Computed values

PET-OMAD-S (machine-learned potential) predicts that SrCaB4C4 (P4/nbm) has a ΔH_f of -0.34 eV atom⁻¹.

vdW-DF3-opt1 predicts that NbTe (niobium monotelluride) (P63/mmc) has a DOS near E_F (about ±0.2 eV) of 0.718 states/eV per atom and an average Fermi velocity of 4.477 10⁵ m/s.

r2SCAN predicts that K2LiAlH6 (Fm-3m) has a direction-averaged hole mass m_h (harmonic mean) of 0.647 m_e and a 50th-percentile optical transition energy of 7.373 eV.

HSE06 gives Ga4S4SeTe (C2/m) a DOS near E_F (about ±0.2 eV) of 0.324 states/eV per atom.

PBEsol predicts that SiO2 (silica) (P21/c) (remark: doubtful) has a direction-averaged hole mass m_h (harmonic mean) of 3.324 m_e.

PBEsol predicts that Pt3O4 (platinum(II,IV) oxide) (Pm-3n) ([001] axis strained uniaxially by -0.5%) has a strain energy of 0.223 meV atom⁻¹ and a uniaxial stress (+ tensile, − compressive) of -1.025 GPa.

WC predicts that Cs2Ru4As3P (Amm2) has a computed E_gap of 0.00 eV.

HSE06 gives La3In2Ga (P-3m1) (+1.6% biaxial strain in the (11-20) plane) a DOS near E_F (about ±0.2 eV) of 0.354 states/eV per atom, a strain energy of 5.059 meV atom⁻¹ and a half-trace of the in-plane stress tensor (compression negative) of 1.683 GPa.

LDA gives ZrGe2O6 (P-31m) a ΔH_f of -2.62 eV atom⁻¹.

AM05 predicts that NiZnAs (Pmn21) has a DOS near E_F (about ±0.4 eV) of 0.417 states/eV per atom.

r2SCAN gives Al3NiPt (P3m1) a ΔH_f of -0.85 eV atom⁻¹.

HSE06+D3 gives SnH2F2 (C2/c) (remark: doubtful: it relaxed to a cell whose proportions differ from the given one's by over 8%) a computed smallest direct gap of 7.316 eV and a direction-averaged hole mass m_h (harmonic mean) of 2.094 m_e.

PET-OMat-S (machine-learned potential) gives Ir4ZnGa3 (R-3m) (remark: without LO-TO splitting) a maximum zone-center phonon frequency (no LO-TO splitting) of 212 1/cm.

HSE06 predicts that vacancy-ordered double perovskite Rb2SeBr6 ([111] axis strained uniaxially by +2.4%) has a lattice parameter a of 10.80 Å, a calculated density of 3.850 g/cm^3, an average nearest-neighbour interatomic distance of 2.836 Å, a shortest bond length from Rb to its first coordination sphere of 3.783 Å, a largest Rb–ligand distance in the first coordination shell of 3.878 Å and a mean strain normal to the load axis of -0.497 %.

SevenNet-l3i5 (machine-learned potential) gives LaFe2CoC (P4/mmm) a lowest zone-center optical phonon frequency (negative if imaginary) of -83.89 1/cm.

HSE06 predicts that Pb7SSe4Te2 (R-3m) has a computed smallest direct gap of 0.919 eV.

r2SCAN gives SrCaTi4O8 (Amm2) a computed E_gap of 0.00 eV.

r2SCANh predicts that MgScAlTe4 (I-4) ([110] axis strained uniaxially by -1%) has a computed E_gap of 2.18 eV.

BEEF-vdW predicts that InSc3STe5 (Cm) has a direction-averaged hole mass m_h (harmonic mean) of 0.539 m_e.

r2SCAN predicts that Ni2Pd2Cu (Cmcm) has a cell volume per atom of 12.6 Å³ per atom.

HSE06 predicts that PtCu5 (P2/m) has a bulk modulus of 150 GPa.

HSEsol predicts that AuCl3 (gold(III) chloride) (P21/c) ([100] axis strained uniaxially by -1%) has a computed smallest direct gap of 2.635 eV.

rev-vdW-DF2 predicts that NS3F (Pc) has a computed smallest direct gap of 1.717 eV.

r2SCAN predicts that Mg2BeCd3S6 (P3m1) has a calculated density of 3.586 g/cm^3, an average nearest-neighbour interatomic distance of 2.402 Å, a lattice parameter a of 3.983 Å, a cell parameter along the c axis of 19.79 Å and a mean first-shell distance at the S site of 2.457 Å.

r2SCAN predicts that PdPt5 (C2/m) (at a pressure of 2.5 GPa) has a largest Pt–ligand distance in the first coordination shell of 2.803 Å and a volume strain ε_V of -0.944 %.

MS-PBEl predicts that Ca2Ag2Ni7Au (Pm) (remark: doubtful: it includes the strain energy of another functional's geometry) has a ΔH_f of -0.04 eV atom⁻¹.

HISS gives ScSb (scandium antimonide) (P63/mmc) (starting from the wurtzite structure) a computed E_gap of 0.00 eV.

EAM (force field) gives Ni5Cu2Au2 (Immm) (+2% isotropic strain within the (001) plane) a strain energy of 5.925 meV atom⁻¹ and a half-trace of the in-plane stress tensor (compression negative) of 3.674 GPa.

RPA@r2SCAN predicts that WV4C5 (P3m1) has a ΔH_f of 0.05 eV atom⁻¹.

HSE06 gives Ti6Sn2As (P-62m) a computed E_gap of 0.00 eV.

r2SCAN-L predicts that Nb3Cr (Immm) has a DOS near E_F (about ±0.2 eV) of 1.105 states/eV per atom, an average Fermi velocity of 3.913 10⁵ m/s and an energy relative to the C2/m phase of 0.53 meV atom⁻¹.

HSEsol predicts that ZnSb2 (P-3m1) has a computed E_gap of 0.00 eV.